With hybrid DFT (HSE06), we obtain for a carbon interstitial complexed with a silicon-on-carbon antisite in 4H-carborundum (space group P6_3mc, no. 186) (4H polytype, charge +1, spin 1/2, on the quasi-cubic site of C, about Cs symmetry, nucleus: Si with 4 C at 1.80 to 1.89 Å, 1.8 Å from the atom with the most spin) (remark: this charge is never the stable one; the isotropic part lacks core polarization) a smallest-magnitude principal value of the ²⁹Si hyperfine tensor of 23.4 MHz, a ²⁹Si hyperfine parameter A2 (principal values ordered by magnitude) of 23.8 MHz and a ²⁹Si HF tensor principal value Aii (largest in magnitude) of 26.0 MHz.
With DD-r2SCAN, we obtain for gallium incorporated on the magnesium sublattice complexed with gallium incorporated on the magnesium sublattice in magnesium monoxide (lowest-energy configuration for each charge state) (remark: not checked against measurements) a relaxation volume ΔV_rel of the 0 charge state of 12.2 Å³, a min. slope of formation energy vs. (001) biaxial tensile strain across orientational variants of the defect, charge 0 of -194 meV/%, a largest (most positive or least negative) strain derivative of the formation energy among defect orientations, (001) biaxial tension, q = 0 of -188 meV/%, a rate of change of the formation energy with uniaxial-stress tensile strain along [110], q = 0, lowest value over orientations of -113 meV/% and a maximum ∂E_form/∂ε over orientations, uniaxial tension along [110] with lateral relaxation, charge state 0 of -63 meV/%.
With rev-vdW-DF2 with HSE06 band edges, we obtain for an interstitial chromium atom in Aurivillius-phase strontium bismuth tantalum oxide (space group Cmc2_1, no. 36) (chemical potentials referenced to the elemental phases) (remark: a lower state may be missing; not checked against measurements) a formation energy for EF in the middle of the band gap of -2.29 eV and a most stable charge state with the Fermi level at midgap of 5 e.
With DD-r2SCAN, we obtain for strontium incorporated on the lanthanum sublattice complexed with hafnium incorporated on the aluminum sublattice in rhombohedral lanthanum aluminum oxide (lowest-energy configuration for each charge state) (remark: rough, as the host's stress is far from linear; the supercell may bias an open shell's anisotropy; not checked against measurements) a sensitivity of the defect formation energy to biaxial tensile strain in the (001) plane, charge state +2, electron chemical potential at the VBM of -388 meV/%, a strain derivative of the defect formation energy for uniaxial stress along [100] (tensile strain positive), charge state +2, EF at the VBM, minimum over defect orientations of -141 meV/% and a strain coefficient of the formation energy (tension positive) for uniaxial loading along [100] with free lateral relaxation, most positive over orientations, charge +2, Fermi level at EV of -65 meV/%.
With ωB97M-V/SMD//B3LYP-D4, we obtain for aqueous Si-O scission with the HF/H3O⁺ pair as the etchant (Si(OH)3-OSi(OH)2F cluster for SiO2) (associative reaction path, 1 M etchant as a preformed complex, 3 added explicit waters) (remark: this method missed its lab check) an electronic energy change from the isolated reactants to the product complex of -71.2 kJ mol⁻¹.
Calculations on an O atom (bonded to 2 Si at 1.62 to 1.64 Å with an angle of 136°; 2.7 Å from the defect's centre; 0.1 Å into the Si from the interface) at interstitial O (charge 0; 0.5 Å into the Si from the interface) in a stack of Si4O5N2/Si(001) with PBEsol ΔSCF on HSE06 geometries (remark: atoms' shifts narrowly missed their lab check; one small model of the interface) yield an O 1s chemical shift relative to the same atom in the absence of the defect of 0.24 eV, an initial-state O 1s binding energy shift relative to the same atom in the defect-free structure of 0.06 eV and a final-state component of the O 1s CLS vs. the same atom in the defect-free cell of 0.18 eV.
Calculations on the reaction SiH2I2* → SiH2I* + I* on Si-terminated PtSi(011) (axes b < a < c) precovered with 5.1 F per nm² (slab area 1.58 × 10⁻¹⁴ cm² per cell) with harmonic transition-state theory on optB88-vdW//rev-vdW-DF2 (remark: the same calculation in rev-vdW-DF2 missed its lab check on clean surfaces' barriers; it may split as it lands; the barrier may be too high, as the path starts above the reactants' lowest state; the surface itself rearranges; the layer rearranges into a higher form than its reference, and a lower one may exist) yield a log10 k_fwd (s⁻¹) at 200 °C of 2.2, a log10 k_fwd (s⁻¹) at 300 °C of 4.1 and a log10 k_fwd (s⁻¹) at 400 °C of 5.4.
Calculations on a surface Al atom (bonded to 3 O, and to N of the adsorbate; 0.5 Å above the adsorbate-free surface's top heavy atom) beside the adsorbed product of the step SiH3* → SiH2* + H* (earlier: SiH3(NiPr2) dissociates at its bond to NiPr2) on clean α-Al2O3(0001) (adsorbed at a surface density of 0.73 × 10¹⁴ per cm²) with PBEsol ΔSCF on r2SCAN+rVV10 geometries (remark: its lab check passed, but had no case like this; the product may have lower forms) yield an Al 2p3/2 CLS relative to the substrate component of -0.23 eV.